Crystal & System & Theory & Remark & Quadrupole coupling C_Q of ¹⁷O [MHz] \\
\hline
amorphous In-Ga oxide (In:Ga = 1:2) & O atom (bonded to 3 Ga; 3.08 Å from the defect) at an O vacancy with two H 3.5 and 4.1 Å away (charge 0; as two H on metals; the missing O was bonded to 1 In and 2 Ga; the metals nearest to the vacant site are Ga at 2.0 Å, In at 2.0 Å, Ga at 2.3 Å, In at 3.0 Å and In at 3.5 Å) & LAK on r2SCAN geometries & such values missed their lab check; a learned potential made the glass & 5.05 \\
amorphous Ga-Zn oxide (Ga:Zn = 2:1) & O atom (bonded to 2 Ga and 1 Zn at 1.83 to 1.95 Å), defect-free, quenched sample 3 & r2SCAN with semicore states & such values missed their lab check; a learned potential made the glass & 5.46 \\